Calculated properties

gaseous Ru(PF3)2, name: bis(trifluorophosphine)ruthenium | r2SCAN-D4//ωB97X-D3(BJ) (remark: not checked against measurements) | vertical photodetachment energy of the anion 2.61 eV
O adsorbed on clean Rh(100), coverage 20.9 nm⁻², removal of one surface atom as RhO2(g), surface area of 1.15 nm² per cell | RPBE//r2SCAN+rVV10 (remark: not checked against measurements; a rebuilt layer, which a real surface needn't reach; an upper bound; its electronic state is in doubt; r2SCAN+rVV10's magnetism here may be an artefact; this coverage is unstable against its neighbours, or a lower structure was missed) | lowest removal energy found among the sites, with any ligands supplied by the surface 4.10 eV